Formula  Theory  Remark  Effective work function (EWF) [eV]
ZrO2–crystalline AlRu interface, with 7 interfacial O atoms per nm²  r2SCAN meta-GGA  a learned potential made the glass; this method failed its lab check  4.276